DFT results

pristine wurtzite ZnO(101̄0), etch step CHF3(g) → CHF2 (on 1 O) + F (on 2 Zn) (CHF3 breaking its C-F bond), lateral cell size: 1.34 nm²; r2SCAN+rVV10 (remark: charges from the smooth valence density); QTAIM charge of the reacting Zn atom in the transition state 1.31 e; QTAIM charge of the reacting O atom in the transition state -1.13 e; QTAIM charge of the reacting C atom in the transition state 1.60 e; QTAIM charge of the reacting F atom in the transition state -0.71 e